Computed values

According to MACE-MPA-0+D3(BJ) (machine-learned potential), CdZnSn2O6 (R3) (R3 order with 23% unlike pairs) has an energy per atom referenced to the R3-ordered phase with 46% unlike pairs of 71.31 meV atom⁻¹.

According to DFT (PBE), Li2NbBiO6 (R3) (R3 ordering, 54% unlike pairs) (remark: doubtful: it includes the strain energy of another functional's geometry) has an energy per atom referenced to the R3-ordered phase with 46% unlike pairs of 36.32 meV atom⁻¹.